compound  symmetry  case  functional  remark  result
Sb on top of In₂AsP (001)  -  -  r²SCAN with HSE06 band edges  this method failed a lab check: a barrier's change between two contacts on one III–V crystal; this method failed a lab check: a barrier's change between two nitrides or other such compounds on Si or Ge  electron barrier 0.152 eV; hole barrier 0.599 eV
CoAl (100) (Pm3̄m) on a GaF₃ (112̄0) (R3̄c) substrate, fit 2  -  -  r²SCAN+rVV10  this method failed a lab check: work of separation  work of separation 2.64 J/m²
Fd-3m LaPt2(110) on F-43m BP(110)  -  -  r²SCAN+rVV10  this method failed a lab check: work of separation  work of separation 2.48 J/m²
ZrRh₃ (100) (Pm3̄m) on a SrHfO₃ (010) (Pnma) substrate  -  -  r²SCAN+rVV10  -  shortest distance across 2.10 Å; interface dipole 1.20 eV
orthorhombic CoNi  Pbcm  -  r²SCAN  -  density 9.23 g/cm³; energy above competing phases 28 meV/atom; cohesive energy 4.69 eV/atom; states at Fermi level 0.92 per eV per atom
LaAlO₃ (011̄2) (R3̄c) on a SrTiO₃ (100) (Pm3̄m) substrate, fit 3  -  -  r²SCAN+rVV10  -  shortest distance across 1.77 Å
orthorhombic ordered In₀.₇₅Ga₀.₂₅N  Pmn2₁  carriers: electrons  HSE06  or more  least vertical distance from the electrons' band to the next, near its edge, in HSE06 3 eV
CaO₂H₂ (0001) (P3̄m1) on a Ba₂TiO₄ (010) (P2₁/c) substrate  -  -  r²SCAN+rVV10 with HSE06 band edges  -  valence offset (film less substrate) -0.897 eV; conduction offset (film less substrate) -0.519 eV
NaI (100) (Fm3̄m) on a SnO₂ (100) (P4₂/mnm) substrate  -  -  r²SCAN+rVV10  -  work of separation 0.268 J/m²; shortest distance across 2.50 Å; interface dipole -0.306 eV
bilayer LaBr2  -  -  r²SCAN+rVV10  this method failed a lab check: normal stiffness  normal stiffness 37.8 GPa/nm
Fm-3m ScS(100) on R3m GeTe(11-20)  -  -  r²SCAN+rVV10 with HSE06 band edges  this method failed a lab check: a barrier's change between two metals on one substrate  electron barrier 0.495 eV
tetragonal Be₃O₄Zn  I4̄2m  -  r²SCAN  -  strain at the best match to Ge(001) that keeps its symmetry 0.3 %; smallest cell that fits Ge(001) within 2% 16 Å²; strain at the best simple match to Ge(001) that keeps its symmetry 0.3 %; strain at the best simple match to Ge(001) 0.3 %